Calculated properties

Crystal; Space group; System; Functional; Remark; Result
rhombohedral In4SSe3; R3m, no. 160; Sn-on-In substitution (site 1 of 4), 1 out of 16; r²SCAN+rVV10; doubtful: it includes the strain energy of another functional's geometry; substitution energy 1.50 eV
tetragonal AlGe2Pd7(100) surface; I4/mmm, no. 139; d_slab = 4.0 Å; r2SCAN meta-GGA; -; E_vac − E_F 4.61 eV
tetragonal Al6CoRh3Ru2; I4/mmm, no. 139; neutral Ru-on-Al antisite defect (next to 2 Co, 4 Rh and 2 Ru), 24-site supercell, all Δμ = 0 relative to the elemental phases; r2SCAN meta-GGA; -; E_f 2.82 eV
orthorhombic Mg2SSe(010) surface; Pmmn, no. 59; d_slab = 16.0 Å; HSE06 hybrid DFT; -; calculated lowest direct band-gap energy E_dir 3.220 eV
trigonal C4Hf2SiZr(11-20) surface; P3m1, no. 156; d_slab = 7.0 Å; HSE06 hybrid DFT; -; calculated lowest direct band-gap energy E_dir 1.596 eV
rhombohedral CMgTi2; R3m, no. 160; -; PET-OMAD-S (machine-learned potential); without LO-TO splitting; highest phonon wavenumber at q = 0 (without LO–TO splitting) 675 cm⁻¹
tetragonal InPd2Zn; P4/mmm, no. 123; Mg-on-In substitution, 1 out of 8; GAM; -; density of electronic states g(E) within roughly 0.4 eV on either side of the Fermi level 0.369 states/eV per atom
monoclinic Au9Sn(010) surface; C2/m, no. 12; d_slab = 4.2 Å; DFT (PBEsol); -; E_vac − E_F 5.05 eV
tetragonal Ag5Hg4; I4/mmm, no. 139; -; r2SCAN meta-GGA; -; density of electronic states g(E) within roughly 0.4 eV on either side of the Fermi level 0.271 states/eV per atom
monoclinic AuTa8; C2/m, no. 12; -; r2SCAN meta-GGA; -; density of electronic states g(E) within roughly 0.4 eV on either side of the Fermi level 0.786 states/eV per atom
AlBiO3; -; (100)-oriented slab, ~8 Å thick, indexed on the ordered crystal's axes; HSEsol; -; E_vac − E_CBM 2.78 eV
tetragonal AsGaIn2Sb2; P-4m2, no. 115; neutral In-on-Ga antisite defect, 24-site supercell, all Δμ = 0 relative to the elemental phases; MACE-MPA-0 (machine-learned potential); -; E_f 0.12 eV
hexagonal AlC6RuTa8; P-6m2, no. 187; -; PET-MAD-S 1.6 (machine-learned potential); -; formation energy -0.67 eV atom⁻¹
monoclinic Ca2MgO6Ru; C2/m, no. 12; -; PBEsol+DMFT; -; "maximum dynamically screened moment of a d shell in the paramagnetic state 1.312 μ_B; max. d-shell μ_inst 2.050 μ_B"
tetragonal AuHf2Ta(110) surface; P4/mmm, no. 123; d_slab = 9.5 Å; SG4; -; E_vac − E_F 4.10 eV
tetragonal BrI2Na3(110) surface; I4/mmm, no. 139; d_slab = 12.6 Å; HSE06 hybrid DFT; -; E_vac − E_CBM 1.92 eV
tetragonal Co5FeGa4(110) surface; P4/mmm, no. 123; d_slab = 8.0 Å; HSE06 hybrid DFT; -; net magnetic moment μ 1.07 μB/atom
trigonal S2Se2VW; P3m1, no. 156; neutral vacant Se site (site 2 of 4), 36-site supercell, all Δμ = 0 relative to the elemental phases; MACE-MPA-0 (machine-learned potential); doubtful: it includes the strain energy of another functional's geometry; E_f 2.34 eV
Cs2CaCl2I2; I4/mmm; (100) surface, 8.1 Å film; GAM; -; E_vac − E_CBM 1.77 eV
monoclinic CsF6LaRb2; C2/m, no. 12; -; PET-MAD-S 1.6 (machine-learned potential); -; formation energy -3.51 eV atom⁻¹
monoclinic Ag3Te; C2/m, no. 12; neutral Te self-interstitial, 32-atom simulation cell; r2SCAN meta-GGA; -; density of electronic states g(E) within roughly 0.4 eV on either side of the Fermi level 0.249 states/eV per atom
tetragonal GaPt6Ti; P4/mmm, no. 123; neutral vacant Pt site (next to 4 Ga and 8 Pt), 32-site supercell, all Δμ = 0 relative to the elemental phases; r2SCAN meta-GGA; doubtful; E_f 1.16 eV
hexagonal BaCaS2(11-20) surface; P63/mmc, no. 194; d_slab = 8.3 Å; HSE06 hybrid DFT; -; "average nearest-neighbour interatomic distance 2.802 Å; z_max − z_min of the slab's atomic positions 6.646 Å; minimum atomic pair distance r_min 2.704 Å"
FrK2F3; P-3m1; Cl substituting for F (next to 6 K), 3.7% Cl; HSE06 hybrid DFT; -; "lattice constant a 4.028 Å; c lattice constant 9.894 Å; average distance from the dopant site to its 6 nearest neighbors 2.978 Å; change in cell volume per atom 2.231 %"
In2AlGaSe6; P1; -; DFT (PBEsol); -; average electron effective mass 0.13 m₀
rhombohedral Ga4Ir2Sc; R-3m, no. 166; Sn-on-Ga substitution (10-fold site), 1 out of 16; AM05; doubtful: it includes the strain energy of another functional's geometry; substitution energy 0.51 eV
tetragonal Hf5Si4; P41212, no. 92; Sb-on-Si substitution (site 1 of 2), 1 out of 16; r2SCAN meta-GGA; -; substitution energy 1.18 eV
AuCuSi; F-43m; neutral Au vacancy, 24-atom cell; DFT (PBEsol); doubtful: the cell's symmetry or starting geometry may have kept it from a lower structure; density of electronic states g(E) within roughly 0.4 eV on either side of the Fermi level 0.378 states/eV per atom
tetragonal Cu2PdTi2; P4/nmm, no. 129; -; PET-MAD-S 1.6 (machine-learned potential); -; softest optical mode frequency at q = 0 (negative if unstable) 68.14 cm⁻¹
hexagonal Al3Ir; P63/mmc, no. 194; In-on-Al substitution (3-fold site), In doping level: 1.85%; r2SCAN meta-GGA; doubtful: the cells may differ in a second way, such as a distortion that only some of them made, so their differences needn't come from the stated change; density of electronic states g(E) within roughly 0.4 eV on either side of the Fermi level 0.171 states/eV per atom
rhombohedral CaSSeY(11-20) surface; R3m, no. 160; d_slab = 5.9 Å; r2SCAN meta-GGA; -; "average nearest-neighbour interatomic distance 2.755 Å; z_max − z_min of the slab's atomic positions 4.255 Å; minimum atomic pair distance r_min 2.680 Å"
monoclinic P2W; -; -; AM05; -; density of electronic states g(E) within roughly 0.4 eV on either side of the Fermi level 0.320 states/eV per atom